Within LAK on r2SCAN geometries, an O atom (bonded to 2 Ga and 1 Zn at 1.81 to 1.99 Å) in low-density non-crystalline InGaZnO4 (mass density 5.24 g/cm³) (sample 4, generated by quenching, no defect introduced) (remark: such values missed their lab check; a learned potential made the glass) is found to have a ¹⁷O quadrupolar coupling constant C_Q of 4.67 MHz.

Within LAK on r2SCAN geometries, an O atom (bonded to 1 In and 2 Zn; 3.58 Å from the defect) at an O vacancy (charge 0; the missing O was bonded to 2 Ga and 1 Zn; nearest metals Ga at 1.6 Å, Ga at 1.6 Å, Zn at 2.4 Å, Zn at 3.2 Å and Zn at 3.6 Å) in amorphous In-Ga-Zn oxide (In:Ga:Zn = 1:1:2) (remark: such values missed their lab check; a learned potential made the glass) is found to have a ¹⁷O quadrupolar coupling constant C_Q of 3.38 MHz.

An O atom (bonded to 1 In and 3 Zn at 1.89 to 2.48 Å) in a-InGaZnO (In:Ga:Zn = 1:1:4) (sample 4, generated by quenching, no defect introduced) was studied in r²SCAN (remark: such values missed their lab check; a learned potential made the glass), where its ¹⁷O quadrupolar coupling constant C_Q equals 3.77 MHz and its electric-field-gradient (EFG) asymmetry η equals 0.56.

Within LAK on r2SCAN geometries, an O atom (bonded to 3 Ga; 3.68 Å from the defect) at interstitial H (charge -1; as H on metal; nearest metals Ga at 1.5 Å, Ga at 1.8 Å, Ga at 3.0 Å, Ga at 3.1 Å and Ga at 3.2 Å) in a-Ga-Zn-O (cation ratio Ga:Zn = 5:1) (remark: such values missed their lab check; a learned potential made the glass; usually not the lowest form at this charge) is found to have a ¹⁷O quadrupolar coupling constant C_Q of 5.72 MHz.

Within HSE06 on r2SCAN geometries, an O atom (bonded to 4 In; 3.84 Å from the defect) at an O vacancy (charge +2; the missing O was bonded to 2 In and 1 Ga; nearest metals In at 2.0 Å, In at 2.2 Å, Ga at 2.3 Å, In at 3.6 Å and Zn at 3.8 Å) in a-InGaZnO (In:Ga:Zn = 10:1:1) (remark: such values missed their lab check; a learned potential made the glass; includes a lasting rearrangement of the glass) is found to have a ¹⁷O quadrupolar coupling constant C_Q of 1.65 MHz.

Within r²SCAN, an O atom (bonded to 2 In and 1 Zn at 1.94 to 2.14 Å) in amorphous In-Ga-Zn oxide (In:Ga:Zn = 3:1:2) (defect-free, quenched sample 5) (remark: such values missed their lab check; a learned potential made the glass; the sign means little, as η is near 1) is found to have a ¹⁷O quadrupolar coupling constant C_Q of -5.74 MHz and an electric-field-gradient (EFG) asymmetry η of 0.91.

Within HSE06 on r2SCAN geometries, an O atom (bonded to 2 Ga and 2 Zn; 3.59 Å from the defect) at an O vacancy (charge +2; the missing O was bonded to 1 In and 3 Ga; nearest metals Ga at 2.2 Å, In at 2.3 Å, Ga at 2.5 Å, Ga at 2.6 Å and Ga at 3.0 Å) in amorphous In-Ga-Zn oxide (In:Ga:Zn = 1:3:2) (remark: such values missed their lab check; a learned potential made the glass) is found to have a ¹⁷O quadrupolar coupling constant C_Q of 3.84 MHz.

An O atom (bonded to 3 In and 1 Ga; 3.58 Å from the defect) at interstitial H (charge -1; as a hydroxyl; nearest metals In at 2.7 Å, In at 2.8 Å, In at 2.9 Å, Ga at 2.9 Å and Ga at 2.9 Å) in a-InGaZnO (In:Ga:Zn = 2:1:1) was studied in LAK on r2SCAN geometries (remark: such values missed their lab check; a learned potential made the glass; metals trap two of the electrons, and in HSE06 such forms are almost never as stable as charge +1; includes a lasting rearrangement of the glass), where its ¹⁷O quadrupolar coupling constant C_Q equals 1.93 MHz.

Within LAK on r2SCAN geometries, an O atom (bonded to 3 Ga; 3.36 Å from the defect) at interstitial H (charge +1; as a hydroxyl; nearest metals Ga at 2.3 Å, Ga at 2.4 Å, Ga at 2.5 Å, Ga at 2.7 Å and Ga at 3.1 Å) in a-Ga2O3 (remark: such values missed their lab check; a learned potential made the glass) is found to have a ¹⁷O quadrupolar coupling constant C_Q of 5.97 MHz.

An O atom (bonded to 4 In at 2.08 to 2.65 Å) in a-In-Ga-O (cation ratio In:Ga = 3:1) (sample 1, generated by quenching, no defect introduced) was studied in LAK on r2SCAN geometries (remark: such values missed their lab check; a learned potential made the glass), where its ¹⁷O quadrupolar coupling constant C_Q equals 2.67 MHz.

Within HSE06 on r2SCAN geometries, an O atom (bonded to 2 In, 1 Ga and 1 Zn; 3.00 Å from the defect) at interstitial H (charge +1; as a hydroxyl; nearest metals Zn at 2.4 Å, In at 2.4 Å, In at 2.7 Å, In at 2.8 Å and In at 3.0 Å) in a-InGaZnO (In:Ga:Zn = 4:2:3) (remark: such values missed their lab check; a learned potential made the glass) is found to have a ¹⁷O quadrupolar coupling constant C_Q of -3.18 MHz.

An O atom (bonded to 3 In; 2.75 Å from the defect) at interstitial H (charge -1; as H on metal; nearest metals In at 1.8 Å, In at 2.2 Å, Ga at 2.6 Å, In at 2.8 Å and In at 3.4 Å) in a-InGaZnO (In:Ga:Zn = 3:1:1) was studied in LAK on r2SCAN geometries (remark: such values missed their lab check; a learned potential made the glass; usually not the lowest form at this charge; includes a lasting rearrangement of the glass), where its ¹⁷O quadrupolar coupling constant C_Q equals -2.15 MHz.

An O atom (bonded to 2 In and 1 Ga; 3.27 Å from the defect) at an O vacancy (charge 0; the missing O was bonded to 1 In and 2 Ga; nearest metals Ga at 1.6 Å, Ga at 1.8 Å, In at 2.2 Å, Ga at 3.2 Å and Ga at 3.5 Å) in a-In-Ga-O (cation ratio In:Ga = 1:2) was studied in HSE06 on r2SCAN geometries (remark: such values missed their lab check; a learned potential made the glass), where its ¹⁷O quadrupolar coupling constant C_Q equals 4.31 MHz.

Within r²SCAN, an O atom (bonded to 1 Ga and 3 Zn at 1.90 to 2.13 Å) in a-InGaZnO (In:Ga:Zn = 2:1:2) (sample 3, generated by quenching, no defect introduced) (remark: such values missed their lab check; a learned potential made the glass) is found to have a ¹⁷O quadrupolar coupling constant C_Q of 1.89 MHz and an electric-field-gradient (EFG) asymmetry η of 0.55.

Within r²SCAN, an O atom (bonded to 4 In; 2.98 Å from the defect) at an O vacancy (charge 0; the missing O was bonded to 2 In and 1 Zn; nearest metals In at 1.7 Å, Zn at 1.7 Å, In at 1.8 Å, Zn at 3.4 Å and Zn at 3.5 Å) in amorphous In-Zn oxide (In:Zn = 1:1) (remark: such values missed their lab check; a learned potential made the glass) is found to have a ¹⁷O quadrupolar coupling constant C_Q of -0.50 MHz and an electric-field-gradient (EFG) asymmetry η of 0.37.

Within r²SCAN, an O atom (bonded to 1 Ga and 2 Zn; 3.40 Å from the defect) at interstitial H (charge +1; as a hydroxyl; nearest metals Zn at 2.4 Å, Zn at 2.6 Å, Zn at 2.6 Å, Zn at 2.6 Å and Zn at 2.7 Å) in a-Ga-Zn-O (cation ratio Ga:Zn = 1:5) (remark: such values missed their lab check; a learned potential made the glass) is found to have a ¹⁷O quadrupolar coupling constant C_Q of -4.76 MHz and an electric-field-gradient (EFG) asymmetry η of 0.88.